HSE06 on r²SCAN geometries run on amorphous InGaZnO4 (cooled at 3 K/ps), In atom (bonded to 5 O; 2.33 Å from the defect) at an O vacancy holding two H (charge +2; as one H on metal and a hydroxyl; the missing O was bonded to 3 Ga; nearest metals Ga at 1.6 Å, Ga at 2.1 Å, Ga at 2.7 Å, Ga at 2.9 Å and In at 3.4 Å) (remark: such values missed their lab check, which had only other elements; a learned potential made the glass; includes a lasting rearrangement of the glass) finished: quadrupole coupling constant C_Q of ¹¹⁵In = 274 MHz